{"formula": "product complex of the gas-phase protonolysis Hf(N(CH3)2)4 + N2H4 → Hf(N(CH3)2)3(NH2NH) + HN(CH3)2", "case": "singlet state", "xc": "ωB97X-D3(BJ)", "r(H–N) for the bond made in the reaction [Å]": 1.01, "Mayer bond order of the H–N bond formed in the reaction": 0.94}
{"formula": "transition state of the gas-phase protolysis Cu(iPr-amd) + (CH3)2NNH2 → Cu(CH3N(CH3)NH) + HiPr-amd", "case": "singlet path; HiPr-amd: N,N'-diisopropylacetamidine, iPr-amd: N,N'-diisopropylacetamidinate", "xc": "ωB97X-D3(BJ)", "H-N distance (forming bond) [Å]": 1.30, "forming-bond H-N Mayer BO": 0.45}